Computed values

With r²SCAN with HSE06 band edges, we obtain for Mg at the Al position in copper indium aluminum selenide Cu2InAlSe4 (No. 121) (at the allowed chemical potentials that minimize its formation energy) a formation energy with Fermi level in mid gap of 0.31 eV.
With PBE0, we obtain for Si on Zn's site next to a vacancy of O in wurtzite ZnO (P63mc) (remark: Si_Zn–v_O(+4) may not be converged) a binding energy (positive if they attract) (Si_Zn(+2) + v_O(+2) → Si_Zn–v_O(+4)) of -1.64 eV.
With HSE06 hybrid DFT, we obtain for the (110) surface of half-Heusler YAuSn (F-43m) (ending in YAuSn over YAuSn, from the bulk band edges) an ionization energy of 3.99 eV.
With r2SCAN meta-GGA, we obtain for the alpha-BaZr(PO4)2(0 0 1) surface (No. 12) (top layer half a plane of Ba, then O, from the bulk band edges) an electron affinity of -0.30 eV.
With r2SCAN meta-GGA, we obtain for the (001) surface of Sr2YSbO6 (P21/c) (ending in O over 2 Sr, from the bulk band edges) an ionization energy of 4.63 eV.
Calculations on the (1 0 -3) facet of CuAl intermetallic (No. 11) (top layer CuAl, then CuAl) with r2SCAN meta-GGA yield an outer atoms move out from slab middle (Cu) of -0.05 Å.
With r²SCAN with HSE06 band edges, we obtain for Mg at the Y position in orthorhombic Y2TiO5 (No. 62) (on the 4c site with fractional coordinates (0.12, 0.25, 0.22)) a zero phonon line (electron capture at charge 0) of 3.94 eV, a relaxation energy (electron capture at charge 0) of 1.07 eV, a mean phonon energy (electron capture at charge 0) of 66 meV, a lower bound on the Huang Rhys factor (electron capture at charge 0) of 16.3, a classical barrier to nonradiative capture (electron capture at charge 0) of 1.91 eV and an emission peak if radiative (electron capture at charge 0) of 2.87 eV.
With HSE06 hybrid DFT, we obtain for the Mg-Mg pair (Mg(Si)–Mg(Si)) in α-quartz SiO2 (remark: Mg_Si–Mg_Si(-4) may not be converged; Mg_Si–Mg_Si can rearrange into a lower defect) a net spin moment (charge -4) of 0 μB.
Calculations on a N vacancy in beta-Ca3N2 (at the allowed chemical potentials that minimize its formation energy) with r²SCAN with HSE06 band edges (remark: further charges may be stable) yield a formation energy with Fermi level at valence band top (charge +3) of -0.36 eV, a formation energy with Fermi level at valence band top (charge +2) of -1.32 eV, a formation energy with Fermi level at valence band top (charge +1) of -0.37 eV and a formation energy with Fermi level at valence band top (charge 0) of 1.33 eV.
With r2SCAN meta-GGA, we obtain for the (1 1 1) facet of cobalt copper nitride Co3CuN (No. 221) (top layer Co3Cu, then N) a work function of 4.88 eV.
With r2SCAN meta-GGA, we obtain for the LaBN2(0 1 0) surface (No. 2) (top layer N, then N and La2B2N, from the bulk band edges) an electron affinity of 2.07 eV.
With r²SCAN with HSE06 band edges, we obtain for C at the O position in AgZnPO4 (No. 4) (Wyckoff position 2a (0.33, 0.47, 0.16)) a zero phonon line (hole capture at charge -1) of 2.59 eV, a relaxation energy (hole capture at charge -1) of 0.97 eV, a mean phonon energy (hole capture at charge -1) of 40 meV, a classical barrier to nonradiative capture (hole capture at charge -1) of 0.67 eV, an emission peak if radiative (hole capture at charge -1) of 1.62 eV and an emission width at 300 K (hole capture at charge -1) of 0.58 eV.
With r²SCAN with HSE06 band edges, we obtain for an O vacancy in Sr2CuGaO3S (No. 129) (Wyckoff 4f, x = 0.75, y = 0.25, z = 0.29) (remark: further charges may be stable) a unpaired electrons (charge +2) of 0.00, a unpaired electrons (charge +1) of 1 and a unpaired electrons (charge 0) of 0.00.
With r²SCAN with HSE06 band edges, we obtain for Li at the Be position in strontium beryllium oxide SrBe3O4 (No. 190) (Wyckoff position 4f (1/3, 2/3, 0.57)) (remark: further charges may be stable) a zero phonon line (electron capture at charge 0) of 4.18 eV, a relaxation energy (electron capture at charge 0) of 1.45 eV, a mean phonon energy (electron capture at charge 0) of 72 meV, a lower bound on the Huang Rhys factor (electron capture at charge 0) of 20.2, a classical barrier to nonradiative capture (electron capture at charge 0) of 1.29 eV and an emission peak if radiative (electron capture at charge 0) of 2.74 eV.
Calculations on a Ga vacancy in CuAu-ordered Ga0.5Al0.5N with HSE06 hybrid DFT yield a transition level above valence band (-2/-3) of 2.92 eV and a transition level below conduction band (-2/-3) of 1.25 eV.
Calculations on a neutral Ir vacancy in iridium tin boride Ir6Sn5B2 (No. 189) (under iridium-rich conditions) with r2SCAN meta-GGA yield a unrelaxed formation energy of 1.66 eV and a change of net moment of 0.0 μB.
Calculations on a neutral Ru vacancy in calcium cobalt ruthenium boride Ca2CoRu3B4 (No. 115) (Ru-rich chemical potential, lattice site 1c, frac. coords. [0.5, 0.5, 0.5]) with r2SCAN meta-GGA yield a unrelaxed formation energy of 2.79 eV and a change of net moment of 0.0 μB.
With r²SCAN+rVV10 with HSE06 band edges, we obtain for P at the Se position in cesium tin selenide CsSnSe3 (No. 2) (2i site at (0.19, 0.62, 0.61)) a zero phonon line (hole capture at charge -1) of 1.39 eV, a relaxation energy (hole capture at charge -1) of 0.38 eV, a mean phonon energy (hole capture at charge -1) of 25 meV, a lower bound on the Huang Rhys factor (hole capture at charge -1) of 15.6, a classical barrier to nonradiative capture (hole capture at charge -1) of 0.65 eV and an emission peak if radiative (hole capture at charge -1) of 1.00 eV.
Calculations on the zircon-type ScAsO4(1 0 1) surface (No. 141) (top layer Sc, then 2 O, from the bulk band edges) with r2SCAN meta-GGA yield an electron affinity of 2.23 eV.
Calculations on the BaSrTeSe(10-11) surface (No. 160) (top layer half a plane of Te, then Ba, from the bulk band edges) with r²SCAN+rVV10 yield an electron affinity of 2.96 eV.
With r²SCAN+rVV10 with HSE06 band edges, we obtain for interstitial Al in 2H-WSe2 (P63/mmc) (remark: further charges may be stable) a unpaired electrons (charge +2) of 1 and a unpaired electrons (charge +1) of 0.00.
With r²SCAN+rVV10, we obtain for the barium strontium iridium germanide BaSrIrGe (No. 160) a theoretical band gap of 0.00 eV.
Calculations on a random alloy of In0.369Ga0.631P (No. 216) with r²SCAN+rVV10 yield a mixing energy of 20.8 meV/atom, an interaction parameter of 0.179 eV per shared site, a density of 4.44 g/cm³ and a volume above Vegard's law of -0.1 %.
With HSE06 hybrid DFT, we obtain for the (01-12) facet of nickel ruthenium fluoride NiRuF6 (No. 148) (top layer half a plane of F, then 2 F, NiRu, 2 F, 2 F and 2 F, from the bulk band edges) an ionization energy of 8.86 eV.